Compound  Space group  Case  Method  Remark  Result
MoNbS₄  Pmma, No. 51  Bi dopant on a Nb site, 1/4 substitution  PBE+D3(BJ)  -  near-Fermi-level density of states (DOS, window half-width ≈ 0.4 eV) 0.408 states/eV per atom
V₃Sb₂  R3̄m, No. 166  -  DFT (r2SCAN)  -  near-Fermi-level density of states (DOS, window half-width ≈ 0.4 eV) 0.707 states/eV per atom
WC-type tantalum arsenide  -  neutral interstitial N, cell size N_atoms = 36  DFT (PBEsol)  -  near-Fermi-level density of states (DOS, window half-width ≈ 0.4 eV) 0.215 states/eV per atom
ordered Hf₀.₂Zr₀.₈N  R3̄m, No. 166  -  optB88-vdW  -  near-Fermi-level density of states (DOS, window half-width ≈ 0.4 eV) 0.331 states/eV per atom
Al₅Ta₃  P4/mmm, No. 123  Si dopant on an Al site (next to 8 Al and 4 Ta), x_Si = 10%  SCAN  -  near-Fermi-level density of states (DOS, window half-width ≈ 0.4 eV) 0.442 states/eV per atom
WHfN₂  P6̄m2, No. 187  -  r2SCAN+SOC  -  near-Fermi-level density of states (DOS, window half-width ≈ 0.4 eV) 0.145 states/eV per atom
ordered Hf₀.₅Zr₀.₅SeTe  P3m1, No. 156  -  DFT (PBE)  -  near-Fermi-level density of states (DOS, window half-width ≈ 0.4 eV) 0.181 states/eV per atom
NbHfS₄  P3̄m1, No. 164  -  DFT (PBE)  -  near-Fermi-level density of states (DOS, window half-width ≈ 0.4 eV) 0.341 states/eV per atom
CdPd7Si4  P1  close pair  DFT (PBEsol)  doubtful: the cells may differ in a second way, such as a distortion that only some of them made, so their differences needn't come from the stated change  near-Fermi-level density of states (DOS, window half-width ≈ 0.4 eV) 0.275 states/eV per atom; defect–defect interaction energy (negative if attractive) -0.799 eV
Hf4CN3  Cmmm  -  DFT (PBEsol)  -  near-Fermi-level density of states (DOS, window half-width ≈ 0.4 eV) 0.252 states/eV per atom
Li4PtPdGa2  R3m  -  DFT (PBE)  -  near-Fermi-level density of states (DOS, window half-width ≈ 0.4 eV) 0.328 states/eV per atom
Pd₂CaSi₂  Fmmm, No. 69  -  DFT (PBEsol)  -  near-Fermi-level density of states (DOS, window half-width ≈ 0.4 eV) 0.509 states/eV per atom